First-principles data

Task: estimate the PBEsol result for Na replacing Gd (NaGd) in M-TaGdO4 (on 1 of 4 sublattice sites).
Answer: ΔE_sub 9.31 eV

Q: What does WC give for Si replacing In (SiIn) (site 1 of 2) in barium indium oxide (BaIn2O4) (#11) (on 1 of 8 sublattice sites) (remark: doubtful: it includes the strain energy of another functional's geometry)?
A: The ΔE_sub is -0.89 eV.

Q: What does r²SCAN give for Hg substituting for Zn in Fe2ZnAl (I4/mmm) (1 in 9) (remark: doubtful: it includes the strain energy of another functional's geometry)?
A: The ΔE_sub is 1.32 eV.

Q: What does rev-vdW-DF2 give for Ti replacing Mo (TiMo) in intermetallic Hf2MoZn2 (#65) (on 1 of 7 sublattice sites) (remark: doubtful: it includes the strain energy of another functional's geometry)?
A: The ΔE_sub is 0.12 eV.

Task: estimate the rVV10 result for P substituting for Te (6-fold site) in hexagonal Sb2Te (P-3m1) (1 in 12).
Answer: ΔE_sub 0.79 eV

Task: estimate the r2SCAN+SOC result for Zn replacing Au (ZnAu) in zirconium gold tin carbide (Zr4AuSnC2) (#187) (on 1 of 4 sublattice sites) (remark: doubtful: it includes the strain energy of another functional's geometry).
Answer: ΔE_sub 0.69 eV

Q: What does r²SCAN give for Ru replacing Pd (RuPd) in pyrite-type PdN2 (on 1 of 16 sublattice sites) (remark: doubtful)?
A: The ΔE_sub is 0.47 eV.

Task: estimate the LDA result for Sb replacing Se (SbSe) (site 3 of 4) in SnTiS2Se2 (#156) (on 1 of 16 sublattice sites) (remark: doubtful).
Answer: ΔE_sub 0.96 eV

Task: estimate the r²SCAN result for vanadium replacing Si in β-WSi2 (on 1 of 18 sublattice sites).
Answer: ΔE_sub 0.76 eV

Task: estimate the PBEsol result for Br replacing Te (BrTe) (6-fold site) in niobium telluride (Nb3Te4) (#176) (on 1 of 16 sublattice sites).
Answer: ΔE_sub 0.23 eV

Task: estimate the HSE06 result for H replacing F (HF) in ordered Ba0.5Sr0.5AgTeF (#99) (on 1 of 8 sublattice sites) (remark: doubtful: it includes the strain energy of another functional's geometry).
Answer: ΔE_sub 5.12 eV

Q: What does MS-PBEl give for Ca replacing In (CaIn) in CuAl2-type In2Ag (on 1 of 16 sublattice sites) (remark: doubtful: it includes the strain energy of another functional's geometry)?
A: The ΔE_sub is -1.16 eV.

Task: estimate the PBEsol result for W substituting for Pt in PtCoO2 (R-3m) (1 in 7) (remark: doubtful).
Answer: ΔE_sub 0.01 eV

Q: What does r2SCAN+D3(BJ) give for Zn replacing Ge (ZnGe) in Ga2Sr3GeSi (#5) (on 1 of 5 sublattice sites) (remark: doubtful: it includes the strain energy of another functional's geometry)?
A: The ΔE_sub is 1.44 eV.

Q: What does PBEsol give for Al substituting for Si in Ag3SiTe4 (I-42m) (1 in 5)?
A: The ΔE_sub is -0.62 eV.

Q: What does r2SCAN+SOC give for Be substituting for Hg in zinc-blende HgSe (F-43m) (1 in 16)?
A: The ΔE_sub is -0.91 eV.

Q: What does LDA give for Bi replacing Si (BiSi) in wurtzite-stannite CdCu2SiSe4 (on 1 of 4 sublattice sites) (remark: doubtful: it includes the strain energy of another functional's geometry)?
A: The ΔE_sub is 1.74 eV.

Task: estimate the HSE06 result for I replacing Te (ITe) in CuNa5O2Te (#123) (on 1 of 4 sublattice sites) (remark: doubtful: it includes the strain energy of another functional's geometry).
Answer: ΔE_sub 0.77 eV

Q: What does HSE06 give for As on a lattice site (AsAu) in bcc Au (on 1 of 32 sublattice sites)?
A: The ΔE_sub is 0.77 eV.

Task: estimate the r2SCAN+D3(BJ) result for Zn replacing Tl (ZnTl) in sodium thallium aluminum fluoride (NaTl2AlF6) (#225) (on 1 of 8 sublattice sites).
Answer: ΔE_sub 2.39 eV

Task: estimate the OFR2 result for Pb replacing In (PbIn) (site 2 of 4) in intermetallic In4Au3SnBi (#156) (on 1 of 16 sublattice sites) (remark: doubtful: it includes the strain energy of another functional's geometry).
Answer: ΔE_sub 0.35 eV

Task: estimate the r2SCAN+SOC result for Ti substituting for V in Hf2VN3 (P-3m1) (1 in 4) (remark: doubtful: it includes the strain energy of another functional's geometry).
Answer: ΔE_sub -1.74 eV

Task: estimate the LDA result for Te substituting for Si (site 4 of 5) in SiC (P3m1) (1 in 20) (remark: doubtful: it includes the strain energy of another functional's geometry).
Answer: ΔE_sub 6.78 eV

Task: estimate the LDA result for Bi replacing Sn (BiSn) (site 2 of 3) in ordered Sn0.3Ge0.1Si0.6 (#160) (on 1 of 12 sublattice sites) (remark: doubtful: it includes the strain energy of another functional's geometry).
Answer: ΔE_sub 0.96 eV